First-principles data

compound; symmetry; functional; result
Ca1 Mg2 O6 Te1; R3; DFT-r2SCAN; "r.m.s. amplitude of thermal vibration of O along the c-axis at T = 298 K 0.081 angstrom; rms displacement of O perpendicular to c at 298 K 0.077 angstrom"
Ag2CdGeS4; Pmn21; DFT-r2SCAN; low-frequency dielectric constant 9